Computed values

ωB97X-D3(BJ) predicts that the gas-phase abstraction Ru(PhEt)(chd) + H → Ru(cyclo[C(CHCH3)CHCHCHCHCH])(chd) + H2 (PhEt: ethylbenzene, chd: 1,3-cyclohexadiene) has a C-H distance (reacting bond in the first reactant) of 1.10 Å, a C-H Mayer bond order (reacting bond in the first reactant) of 0.94, a Hirshfeld charge on the Ru in the first reactant of 0.32 e and a Hirshfeld charge on the C at the reaction site in the first reactant of -0.07 e. ωB97X-D3(BJ) gives the gas-phase abstraction Al(CH3CH(CH3)O)(CH3)2 + OH → Al(CH3CH(CH3)O)(CH2)(CH3) + H2O a C-H distance (reacting bond in the first reactant) of 1.10 Å, a C-H Mayer bond order (reacting bond in the first reactant) of 0.93, a Hirshfeld charge on the Al in the first reactant of 0.61 e and a Hirshfeld charge on the C at the reaction site in the first reactant of -0.31 e. ωB97X-D3(BJ) gives the gas-phase reaction Al(CH3)3 + Si(O)(OSiH3)3 → Al(CH2)(CH3)2 + Si(OH)(OSiH3)3 (second reactant: a molecular model of a non-bridging oxygen, which is an Si-O radical; surface modeled: silica) a C-H distance (reacting bond in the first reactant) of 1.10 Å, a C-H Mayer bond order (reacting bond in the first reactant) of 0.94, a Hirshfeld charge on the Al in the first reactant of 0.59 e and a Hirshfeld charge on the C at the reaction site in the first reactant of -0.32 e. ωB97X-D3(BJ) gives the transition state of the gas-phase abstraction Rh(acac)(cod) + H → Rh(cyclo[CH2CH2CHCHCH2CHCHCH])(acac) + H2 (doublet path; acac: acetylacetonate, cod: 1,5-cyclooctadiene) a C-H distance (breaking bond) of 1.28 Å, a C-H Mayer bond order (breaking bond) of 0.56, a H-H distance (forming bond) of 1.02 Å and a H-H Mayer bond order (forming bond) of 0.41. ωB97X-D3(BJ) gives the transition state of the gas-phase abstraction Cu(dmap)2 + H → Cu(CH3N(CH3)CHCH(CH3)O)(dmap) + H2 (singlet path; dmap: 1-dimethylamino-2-propoxide) a C-H distance (breaking bond) of 1.72 Å, a C-H Mayer bond order (breaking bond) of 0.24, a H-H distance (forming bond) of 0.86 Å and a H-H Mayer bond order (forming bond) of 0.50. PBE0-D3(BJ) gives gaseous CH3CH2CH3 a C-H distance of 1.09 Å and a C-C distance of 1.52 Å. ωB97X-D3(BJ) gives the gas-phase abstraction Cu(acac)2 + CH3 → Cu(CH3C(O)CHC(CH2)O)(acac) + CH4 (acac: acetylacetonate) a C-H distance (reacting bond in the first reactant) of 1.10 Å, a C-H Mayer bond order (reacting bond in the first reactant) of 0.95, a Hirshfeld charge on the Cu in the first reactant of 0.65 e and a Hirshfeld charge on the C at the reaction site in the first reactant of -0.11 e. PBE0-D3(BJ) gives gaseous cyclo[CH2CH2CH2CH2CH2] a C-H distance of 1.09 Å, a shortest C-C distance of 1.520 Å and a longest C-C distance of 1.54 Å. PBE0-D3(BJ) gives gaseous CH3C(CH3)NH a C-H distance of 1.09 Å, a C-C distance of 1.50 Å, a C-N distance of 1.27 Å and a N-H distance of 1.02 Å. ωB97X-D3(BJ) gives the gas-phase abstraction Co(tmeda)Cl2 + CH3 → Co(CH3N(CH3)CH2CHN(CH3)CH3)Cl2 + CH4 (tmeda: tetramethylethylenediamine) a C-H distance (reacting bond in the first reactant) of 1.11 Å, a C-H Mayer bond order (reacting bond in the first reactant) of 0.93, a Hirshfeld charge on the Co in the first reactant of 0.26 e and a Hirshfeld charge on the C at the reaction site in the first reactant of -0.02 e. ωB97X-D3(BJ) gives the reactant complex of the gas-phase abstraction Ru(PhEt)(chd) + OH → Ru(cyclo[C(CH2CH2)CHCHCHCHCH])(chd) + H2O (doublet; PhEt: ethylbenzene, chd: 1,3-cyclohexadiene) a C-H distance (bond that the reaction breaks) of 1.10 Å, a C-H Mayer bond order (bond that the reaction breaks) of 0.97, a O-H distance (bond that the reaction forms) of 3.10 Å and a O-H Mayer bond order (bond that the reaction forms) of 0.00.